With HSE06 on r2SCAN+rVV10 geometries, we obtain for a free-standing (-111) film of 3 cation layers cut from monoclinic (P21/c) HfO2 (with 4 H2O taken up on each face per 44 Å² cell) (remark: not checked against measurements; some molecules are loosely bound and turn easily; sensitive to the arrangement of H; the k-mesh can miss a band edge) a χ (bulk CBM, two-surface average) of 0.55 eV. With RPBE on rescaled r2SCAN geometries, we obtain for a freestanding 1.1-nm-thick (001)-oriented thin film of ZrSi₂ in Cmcm (6 atomic layers thick, [11̄0] transport direction, T = 300 K) (remark: not checked against measurements) a ballistic conductance per unit width of 3.90 G₀/nm, a ballistic conductance per unit cross-sectional area of 0.273 ×10¹⁵ S/m², a Sharvin conductance per unit area relative to the bulk value of 1.18 and a conductivity relative to bulk at the same constant relaxation time of 1.25. Calculations on the transition state of the gas-phase ligand exchange Sn(N(CH3)2)4 + SiH2Cl2 → Sn(N(CH3)2)3Cl + SiH2ClN(CH3)2 (via the spin-singlet route) with ωB97X-D3(BJ) yield an absolute value of the imaginary frequency of 85 1/cm and a sum of Hirshfeld charges on the atoms of the first reactant of 0.21 e. With PBEsol on HSE06 geometries, we obtain for Ta on Hf's site next to Y on Zr's site in HfZrO4 in Pc (polar orthorhombic phase, Hf and Zr in alternate (001) planes, charge +1, spin 1/2, about C1 symmetry, nucleus: Zr with 7 O at 1.98 to 2.32 Å, 3.1 Å from the atom with the most spin) (remark: a lower, rearranged state exists; the isotropic part is numerically unsure by about 3 MHz; the isotropic part lacks core polarization) a ⁹¹Zr isotropic hyperfine coupling constant of 2.66 MHz. With optB86b-vdW on r2SCAN geometries, we obtain for dissolved Ti in V2N in P-31m (rich limits set by the pure elements or spontaneous vacancies, ignoring other compounds) (remark: the same calculation in r2SCAN missed its lab check; this route is in doubt) an activation energy for V-vacancy-mediated diffusion at equilibrium under V-rich conditions, referenced to the most stable site of 5.41 eV and an activation energy for V-vacancy-mediated diffusion at equilibrium under N-rich conditions, referenced to the most stable site of 3.76 eV. Calculations on a Si vacancy near the interface of SiO2 on relaxed Si0.25Ge0.75(001) (1.0 Å into the Si0.25Ge0.75 from interface 1, at a site bonded to 1 Ge + 1 O + 2 Si) with hybrid DFT (HSE06) (remark: one site in one model; one charge is only metastable; includes a wider rearrangement of the stack; its rebonding leaves an atom further out short of a bond; this method missed its lab check) yield a thermodynamic charge-state transition energy (+2/+1) from the valence band top of Si₀.₂₅Ge₀.₇₅ of -0.76 eV, a trap depth below the Si₀.₂₅Ge₀.₇₅ conduction band edge, +2/+1 transition of 1.59 eV, a +2/+1 CTL referenced to the VBM of amorphous SiO₂ of 3.60 eV and a thermodynamic transition level (+2/+1), energy below the conduction band minimum of amorphous SiO₂ of 3.87 eV. With r2SCAN ΔSCF on r2SCAN+rVV10 geometries, we obtain for a C atom (in C4H12NSi; bonded to 3 H and Si) of reacted SiMe2(NMe2)2 (split into C4H12NSi (on Ta) and C2H6N (on Ta)) on bare θ-TaN(0001), ending in Ta (coverage 1.12 × 10¹⁴ cm⁻²) (remark: its lab check passed, but had no case like this; the surface is metastable, as it has a lower form; other products may be lower; the hole is probably overscreened in this small cell) a C 1s binding energy (referenced to the Fermi level, calibrated to one measured line) of 284.43 eV. Calculations on Nb on Zr's site next to interstitial O in monoclinic ZrO2 in P21/c (charge 0, spin 1/2, about C1 symmetry, nucleus: O with 3 Zr at 2.06 to 2.12 Å, 4.41 Å from the atom with the most spin) with r2SCAN on HSE06 geometries (remark: this charge is never the stable one) yield a CQ(¹⁷O) of -0.68 MHz and a local spin population from Voronoi analysis of 0.022 electrons. With r2SCAN ΔSCF on r2SCAN+rVV10 geometries, we obtain for an Al atom (bonded to 3 N, and to O of the surface) of intact adsorbed Al(NMe2)3 on hydroxyl-covered (0001) face of alpha-Al₂O₃ bearing 15.3 bridged OH groups per square nanometre (coverage 0.73 × 10¹⁴ cm⁻²) (remark: not checked against measurements) a core-level Al 2p3/2 binding-energy shift (relative to Al bonded to 3 N in gaseous Al(NMe2)3) of -1.26 eV, an initial-state part of the Al 2p3/2 shift (relative to Al bonded to 3 N in gaseous Al(NMe2)3) of -0.52 eV and a final-state (screening) part of the Al 2p3/2 shift (relative to Al bonded to 3 N in gaseous Al(NMe2)3) of -0.74 eV. With ωB97X-D3(BJ), we obtain for the gas-phase protolysis Rh(C2H4)2Cp + PH3 → Rh(C2H4)2(PH2) + CpH a d(Rh–P) of the new bond in the first product of 2.18 Å, a Mayer bond order of the new Rh-P bond in the first product of 1.26, a Hirshfeld charge of Rh in the first product of 0.29 e, a H-C bond length in the second product (bond formed by the reaction) of 1.11 Å and a Mayer bond order of the second product's new hydrogen–carbon bond of 0.92. With r2SCAN+rVV10 on rev-vdW-DF2 geometries, we obtain for an ordered monolayer of the sulfonic acid C10H5F17O3S (R-SO3H → RSO3* + ½ H2, R = 1H,1H,2H,2H-perfluorodecyl) on bare Co(0001) (2.72 molecules per nm², 1 per cell) (remark: not checked against measurements; uncertain by about 0.2 μB) a FM slab spin moment difference, coated minus uncoated of 0.7 μB per molecule. Calculations on Rh on Mo's site in 2H-MoTe2 in P63/mmc with DD-RSH-CAM (remark: a further charge may be stable) yield a lowest stable charge state of -1 e. Calculations on SrO-terminated tetragonal SrTiO₃ (001), bare before modification, with 5.0 O/nm² substituted by 2 Cl each (1.21 nm² supercell) with r2SCAN+rVV10 (remark: a rebuilt layer, which a real surface needn't reach; from a provisional projection) yield a ⟨ICOHP⟩ of intact Sr–O back bonds before modification (lifted surface Sr bearing 5 added Cl) of -0.74 eV and a mean ICOHP after surface treatment for the intact strontium–oxygen back bonds of a lifted surface Sr attached to 5 added Cl of -0.96 eV. With PBEsol ΔSCF on r2SCAN+rVV10 geometries, we obtain for a surface Si atom (bonded to 4 Ni and Si, and to N of the adsorbate; level with the adsorbate-free surface's top heavy atom) beside intact adsorbed SiH3(NMe2) on bare NiSi(010), in the setting Pnma, whose b is the shortest axis (coverage 0.89 per nm²) (remark: its lab check passed, but had no case like this; the thin slab distorts; the surface is metastable, as it has a lower form) a Si 2p3/2 binding energy (referenced to the Fermi level, calibrated to one measured line) of 100.34 eV and a Si 2p3/2 relative binding energy (substrate line set to zero) of 0.57 eV. Calculations on the etch step (*O)3Si(OH) + HF(g) + HF(g) → (*O)3SiF + HF(g) + H2O(g) (HF replacing OH, with a second HF as the proton's relay) on a-SiO₂ (1.4 free OH nm⁻²) (Si site, reactant r(Si-O) = 1.62, 1.64, 1.64, 1.66 Å, rupture of the 1.62 Å bond, A_cell = 1.45 nm²) with HSE06-D3(BJ)//r2SCAN+rVV10 (remark: not checked against measurements; one patch of a glass that a learned potential made; one site of one small amorphous model; the surface is metastable, as it has a lower form) yield an E_coads (both molecules before reaction, negative when bound) of -1.22 eV. Calculations on Mn adatom at a close-packed V(110) step with r2SCAN+rVV10 (remark: this method missed its lab check on barriers; the program warned about an electronic state; functionals disagree on its spin) yield an Ea for hopping on the upper terrace of 0.135 eV, a hopping barrier for interlayer transport down the step, measured from the upper-edge site of 1.005 eV and a downhill exchange barrier at the step, from the upper edge of 0.454 eV. Calculations on the Ca–Li complex (Ca_Al–Li_Al) in wurtzite AlN (charge -2, spin 1/2, about Cs symmetry, nucleus: N with 3 Al at 1.82 to 1.83 Å and 1 Li at 1.98 Å, 3.07 Å from the atom with the most spin, mean of 2 alike) with DD-PBE0 on HSE06 geometries yield an isotropic part of the nitrogen-14 hyperfine tensor of 2.42 MHz, a dipolar hyperfine coupling T of ¹⁴N (A∥ = A_iso + 2T) of 1.43 MHz, a quadrupolar coupling constant CQ for nitrogen-14 of -0.60 MHz and a local spin population from Voronoi analysis of 0.025 electrons. With ωB97M-V/SMD//B3LYP-D4, we obtain for the aqueous cleavage of the Al-O bond of AlCl2(H2O)-OAl(OH)2(H2O) (a cluster model of Al2O3) by water (3 further explicit waters, in pure water, hydrolysis) (remark: this method missed its lab check; includes the metal's uptake of water; the metal may hold too few waters; forms with a further bridge, which can be much lower, were left out) a Gibbs free energy of the reactant complex relative to the separated reactants at 25 °C of -42.2 kJ/mol, a relative Gibbs free energy of the Al–O cleavage TS at 25 °C (separated reactants = 0) of 5.4 kJ/mol and a ΔG of the product complex vs. separated reactants (25 °C) of -27.5 kJ/mol. With harmonic transition-state theory on optB88-vdW//rev-vdW-DF2, we obtain for Al(C2H5)2(Cp)(ads) → Al(C₂H₅)₂(ads) + Cp(ads) on IrAl(110) with Al/Ir termination (remark: the same calculation in rev-vdW-DF2 missed its lab check on barriers; an adsorbate's ring lies on the surface, and has nearly left its metal) a log10 k_fwd (s⁻¹) at 200 °C of 8.7, a log10 k_fwd (s⁻¹) at 300 °C of 9.9 and a log10 k_fwd (s⁻¹) at 400 °C of 10.7. With HSE06-D3(BJ)//r2SCAN+rVV10, we obtain for the reaction Cr* + MoF6(g) → [1 Mo in Cr's place, with 3 F adsorbed]* + CrF3(g) at a top Cr atom (originally bonded to 5 O) on bare Cr2O3(01-12) (1.32 nm² cell) (remark: not checked against measurements) a calculated reaction energy of the conversion reaction of -0.99 eV. Calculations on an O atom (neighbours Ga at 1.92 Å (which has 4 O), In at 2.16 Å (4 O), In at 2.37 Å (6 O), Zn at 2.37 Å (4 O); 2.19 Å from the defect) at an O vacancy (charge +2; the missing O was bonded to 1 In and 2 Ga; nearest metals Ga at 1.9 Å, Ga at 2.0 Å, In at 2.6 Å, In at 3.0 Å and Zn at 3.5 Å) in low-density a-InGaZnO₄ model with ρ = 5.24 g·cm⁻³ (1 eV line broadening, absolute energy scale set by the measured peak of ZnO) with r2SCAN with half a core hole (remark: such values missed their lab check; a learned potential made the glass) yield an O K-edge onset energy (σ = 0.25 Mb) of 531.39 eV, an O K-edge XAS centroid (528–548 eV) of 538.07 eV, a location of the 1st of 3 maxima in the O K-edge absorption cross-section of 533.2 eV, an energy of the 2nd of 3 maxima in the oxygen K-edge X-ray absorption spectrum of 537.3 eV and an oxygen K-edge NEXAFS peak position (3rd peak out of 3) of 540.8 eV. Calculations on the wet-etch step in which aqueous HF₂⁻ breaks the Al-O bond of the Al₂O₃ cluster model AlF₂(H₂O)-OAl(OH)₂(H₂O) (with 3 extra explicit water molecules and 1 M etchant, route where the new group first attaches to the metal) with PBE0-D3(BJ)/SMD//B3LYP-D4 (remark: this method missed its lab check; the metal has fewer neighbors than in many solids, so may react far more easily than its film; the metal may hold too few waters; ωB97M-V's barriers on metals are below measured ones; forms with a further bridge, which can be much lower, were left out) yield a largest free energy barrier at 25 °C measured from the reactants or any preceding minimum of 31.7 kJ/mol and a decadic logarithm of the Eyring–Polanyi rate per bond in s⁻¹ at 25 °C with etchant at 1 mol dm⁻³ of 7.2. With HISS, we obtain for a B self-interstitial in cubic BN (total magnetization (μB): 0 for q = +3, 1 for q = +2) (remark: one charge is never the lowest (negative U); this method missed its lab check) an E(+3/+2) - E_VBM of 3.58 eV and an E_CBM - E(+3/+2) of 3.07 eV. With RPBE, we obtain for the Mo impurity in a Σ3 [11̄0](112) symmetric tilt boundary of FCC Rh (with 1.41 solute atoms per square nanometre) (remark: the same calculation in r2SCAN missed its lab check; the solute's site lies off the boundary plane) a minimum segregation energy over all sites, relative to the most stable bulk Rh site (negative if bound) of 0.05 eV.